Simulation summary

Calculations on tetragonal B4CN2 (space group I41/amd) with GGA-PBEsol yield a formation energy of -0.55 eV per atom.

Calculations on orthorhombic KTlAl2O4 (space group Pbca) with r²SCAN yield a formation energy of -2.56 eV per atom.